{"formula": "lanthanum aluminium oxide", "sg": "#156", "xc": "rSCAN", "theoretical bandgap energy [eV]": 2.79, "experiment": "LaAlO3 (amorphous): band gap = 5.6 eV"}
{"formula": "VNbSe4", "sg": "Cmmm", "case": "+2% biaxial strain in the (001) plane, other dimensions held", "xc": "DFT-PBEsol", "theoretical bandgap energy [eV]": 0.00}
{"formula": "Sn3CuO4", "sg": "#99", "xc": "vdW-DF-cx", "theoretical bandgap energy [eV]": 0.00}
{"formula": "cubic tungstia", "xc": "GW (G0W0@PBE)", "theoretical bandgap energy [eV]": 0.91, "experiment": "WO3 (P21/c): band gap = 2.72 eV"}